Calculated properties

Within HSE06, SbO₂F (Pnna) is found to have a calculated band gap of 3.52 eV.

ordered Ga₀.₅Al₀.₅N (I-42d) was studied in GW (G₀W₀@r²SCAN), where its calculated band gap equals 4.72 eV.